DFT results

| compound | space group | system | functional | remark | theoretical highest occupied to lowest unoccupied eigenvalue gap [eV] |
|---|---|---|---|---|---|
| Ag$_2$CdSnSTe$_3$ | #8 | - | GGA-PBEsol | - | 0.055 |
| YAgPd$_6$O$_8$ | #200 | point defect $\mathrm{O_{i}}^{0}$, cell size N$_{atoms}$ = 32 | HSE06 | - | 0.000 |
| CdHgS$_2$ | #166 | point defect $\mathrm{Au_{Hg}}$, 1/7 substitution | M05 | - | 0.000 |
| Hg7ZnAsTe7 | P1 | close pair | HSE06 | - | 0.000 |
| Cu2CrGaO4 | C2/m | Pb substituting for Cu, 1 in 8 | HSE06 | - | 0.000 |
| InCdBr$_3$ | #62 | point defect $\mathrm{Se_{Br}}$ (2-fold site), 1/24 substitution | GGA-PBEsol | - | 0.223 |
| Mg$_3$Sn$_5$O$_8$ | #6 | point defect $\mathrm{Vac_{Sn}}^{0}$ (site 5 of 5), cell size N$_{atoms}$ = 32 | HSE06+D3(BJ) | - | 0.620 |
| BaCo3NiO8 | R-3m | Rh substituting for Ni, 1 in 4 | vdW-DF-C09 | doubtful | 0.000 |